At the ωB97M-V//ωB97X-D3(BJ) level, the gas-phase dissociation Ti(GeH3)(NMe2)3⁺ → Ti(NMe2)3⁺ + GeH3 (remark: not checked against measurements) shows a D(0 K) of 0.79 eV.

At the ωB97M-V//ωB97X-D3(BJ) level, the gas-phase dissociation WO2(NEt2)2⁻ → WO2(NEt2) + NEt2⁻ (remark: not checked against measurements) shows a D(0 K) of 3.79 eV.

At the ωB97M-V//ωB97X-D3(BJ) level, the gas-phase dissociation Si(NMe2)(OMe)2⁺ → Si(OMe)2 + NMe2⁺ (rearranged) (remark: not checked against measurements) shows a D(0 K) of 2.01 eV.

At the ωB97M-V//ωB97X-D3(BJ) level, the gas-phase dissociation Hf(OMe)4(py)⁻ → Hf(OMe)4⁻ + pyridine (py: pyridine) (remark: not checked against measurements) shows a D(0 K) of 1.94 eV.

According to ωB97M-V//ωB97X-D3(BJ), the gas-phase dissociation La(NH2)(NMe2)2⁺ → La(NMe2)2⁺ + NH2 (remark: not checked against measurements) has a D(0 K) of 1.95 eV.

At the ωB97M-V//ωB97X-D3(BJ) level, the gas-phase dissociation VHEt3⁻ → VHEt2⁻ (rearranged) + C2H5 (remark: not checked against measurements; unsure, as CCSD(T) disagrees) shows a D(0 K) of 2.51 eV.

At the ωB97M-V//ωB97X-D3(BJ) level, the gas-phase dissociation Mn(OH)(hfac)⁻ → Mn(OH)⁻ + hfac (hfac: hexafluoroacetylacetonato) (remark: not checked against measurements; spin-contaminated) shows a D(0 K) of 5.66 eV.

According to ωB97M-V//ωB97X-D3(BJ), the gas-phase dissociation La(NMe2)2(OH)⁺ → La(NMe2)(OH)⁺ + NMe2 (remark: not checked against measurements) has a D(0 K) of 1.48 eV.